First-principles data

| formula | symmetry | case | functional | remark | result |
|---|---|---|---|---|---|
| MgP2O6 | C2/c | interstitial Mg | r²SCAN with HSE06 band edges | further charges may be stable | ε(0/2+) − E_v 4.20 eV; E_c − ε(0/2+) 3.54 eV |
| Ti4C3O | Cmmm, #65 | (010) surface plane, Ti2C2 termination above Ti2CO | r2SCAN | - | workfunction 3.88 eV |
| MgHg2Te3 | Cmc21, #36 | (110) surface plane, Hg2Te2 termination above MgHgTe2, from the bulk band edges | HSE06 | - | valence band maximum below the vacuum level 5.55 eV |
| Sc2O2S | P63/mmc, #194 | self-localized hole | r2SCAN | no self-trapped carrier was found | polaron self-trapping energy 0.00 eV |
| Ag2ZnSiS4 | Pc | self-trapped hole | r2SCAN | no self-trapped carrier was found | polaron self-trapping energy 0.00 eV |
| ZrS3 | Cmcm, #63 | H in an interstitial position (H_{i}) | r²SCAN+rVV10 with HSE06 band edges | further charges may be stable | ε(-/+) − E_v 1.04 eV; E_c − ε(-/+) 0.79 eV |
| ZnSe2O5 | Pbcn, #60 | small electron polaron | r2SCAN | - | polaron self-trapping energy 1.27 eV; trap level below the conduction band edge 2.98 eV; lattice distortion energy 1.71 eV; hopping barrier 0.61 eV |
| BeSiP2 | I-42d, #122 | (110) surface plane, BeSiP2 termination above BeSiP2, from the bulk band edges | HSE06 | - | valence band maximum below the vacuum level 6.03 eV |
| La6P2Se3S | C2/m | (001) surface, ending in half a plane of S over La | r²SCAN+rVV10 | - | Δz of surface S (positive away from the slab center) -0.16 Å |
| Nb2Rh2GaSb | I-42d, #122 | (110) surface plane, Nb2Rh2GaSb termination above Nb2Rh2GaSb | r2SCAN | - | scalar surface stress ½ Tr f (positive if tensile) 1.4 N/m |
| ordered Hg0.5Cd0.5Te | P-4m2, #115 | substitutional Pr on the Hg site (Pr_{Hg}) | r²SCAN+rVV10 with HSE06 band edges | 4f levels left out | ε(0/+) − E_v 0.72 eV; E_c − ε(0/+) 0.00 eV |
| WMo3 | Cmcm | (010) surface, ending in WMo3 over WMo3 | r2SCAN | - | Δz of surface W (positive away from the slab center) -0.11 Å; Δz of surface Mo (positive away from the slab center) -0.08 Å |